DFT results

Within WC, AlC [P63/mmc] is found to have an average DOS within approximately ±0.2 eV of the Fermi level of 0.557 states/eV per atom and a mean Fermi velocity ⟨vF⟩ of 5.053 10⁵ m/s.
Na2CoMnO4 [I-4m2] was studied in PBEsol (remark: doubtful), where its average DOS within approximately ±0.2 eV of the Fermi level equals 0.399 states/eV per atom and its spin polarization around the Fermi energy equals -7.76 %.
Within PBEsol, CuBiO2 [#166] (remark: doubtful) is found to have an average DOS within approximately ±0.2 eV of the Fermi level of 0.139 states/eV per atom.
Ni2Cu [#139] was studied in WC, where its average DOS within approximately ±0.2 eV of the Fermi level equals 1.455 states/eV per atom, its mean Fermi velocity ⟨vF⟩ equals 2.196 10⁵ m/s, its spin polarization around the Fermi energy equals -69.39 % and its largest atomic spin magnetic moment equals 0.481 μB.
AuNiCu4Ga4 [P4mm] was studied in PW91 (remark: doubtful: the k-mesh, or the interpolation on it, may be too coarse), where its average DOS within approximately ±0.2 eV of the Fermi level equals 0.362 states/eV per atom.
Within PBEsol, SnCd2S3 [#139] (remark: doubtful) is found to have an average DOS within approximately ±0.2 eV of the Fermi level of 0.145 states/eV per atom.
ordered Nb0.5Ta0.5TiSi2 [#25] was studied in PBE, where its average DOS within approximately ±0.2 eV of the Fermi level equals 0.532 states/eV per atom.
MoZr4N5 [Immm] was studied in r2SCAN, where its average DOS within approximately ±0.2 eV of the Fermi level equals 0.413 states/eV per atom.
TiMo3N4 [#10] was studied in r2SCAN, where its average DOS within approximately ±0.2 eV of the Fermi level equals 0.418 states/eV per atom.
CuBiS2 [#156] was studied in rev-vdW-DF2, where its average DOS within approximately ±0.2 eV of the Fermi level equals 0.541 states/eV per atom and its mean Fermi velocity ⟨vF⟩ equals 3.465 10⁵ m/s.
palladium monosilicide [#129] was studied in r2SCAN, where its average DOS within approximately ±0.2 eV of the Fermi level equals 0.229 states/eV per atom and its mean Fermi velocity ⟨vF⟩ equals 7.680 10⁵ m/s.
VAsCl [#156] ((0001) plane strained biaxially by +3%) was studied in LDA, where its average DOS within approximately ±0.2 eV of the Fermi level equals 0.736 states/eV per atom and its largest atomic spin magnetic moment equals 0.002 μB.
Ge2Si [#139] was studied in PBEsol, where its average DOS within approximately ±0.2 eV of the Fermi level equals 0.428 states/eV per atom, its mean Fermi velocity ⟨vF⟩ equals 12.04 10⁵ m/s and its relative total energy (Imm2 phase taken as zero) equals 317.6 meV per atom.
CoNi3Si4 [#6] was studied in TPSS, where its average DOS within approximately ±0.2 eV of the Fermi level equals 0.288 states/eV per atom.
PbTiO2Te [#25] was studied in revPBE, where its average DOS within approximately ±0.2 eV of the Fermi level equals 0.107 states/eV per atom.
rock-salt ScN [Fm-3m] (-2.4% uniaxial strain along [110]) was studied in PBEsol, where its average DOS within approximately ±0.2 eV of the Fermi level equals 0.032 states/eV per atom, its strain energy equals 8.610 meV per atom and its tension-positive uniaxial stress equals -10.19 GPa.
HfZr2TaMo2 [#44] (+3% equibiaxial strain in (001), other strain components zero) was studied in PBEsol, where its average DOS within approximately ±0.2 eV of the Fermi level equals 1.184 states/eV per atom, its strain energy equals 33.13 meV per atom and its average in-plane stress (tensile positive) equals 8.754 GPa.
MoCSi [#107] ((001) plane strained biaxially by +1.6%) was studied in PBE, where its average DOS within approximately ±0.2 eV of the Fermi level equals 0.559 states/eV per atom, its mean Fermi velocity ⟨vF⟩ equals 4.210 10⁵ m/s, its strain energy equals 5.724 meV per atom and its average in-plane stress (tensile positive) equals 4.809 GPa.
Within PBE+U, YCu2Er [#225] (in the YCu2In lattice) is found to have an average DOS within approximately ±0.2 eV of the Fermi level of 0.548 states/eV per atom, a mean Fermi velocity ⟨vF⟩ of 5.041 10⁵ m/s, a spin polarization around the Fermi energy of -3.82 % and a largest atomic spin magnetic moment of 2.984 μB.
Al2Cu [#123] was studied in r2SCAN, where its average DOS within approximately ±0.2 eV of the Fermi level equals 0.264 states/eV per atom and its mean Fermi velocity ⟨vF⟩ equals 10.88 10⁵ m/s.
Within PW91, Ta2W3 [#69] is found to have an average DOS within approximately ±0.2 eV of the Fermi level of 0.538 states/eV per atom.
Within LDA, Au [Im-3m] is found to have an average DOS within approximately ±0.2 eV of the Fermi level of 0.295 states/eV per atom, a mean Fermi velocity ⟨vF⟩ of 13.62 10⁵ m/s, an elastic stiffness c11 of 197.3 GPa, an elastic stiffness c12 of 197.0 GPa and an elastic stiffness c44 of 94.45 GPa.
Within PBE, molybdenum monoarsenide [#109] is found to have an average DOS within approximately ±0.2 eV of the Fermi level of 0.700 states/eV per atom and a mean Fermi velocity ⟨vF⟩ of 3.474 10⁵ m/s.
Within LAK, Mo2VN3 [P-3m1] (at 1.5 GPa) is found to have an average DOS within approximately ±0.2 eV of the Fermi level of 0.634 states/eV per atom.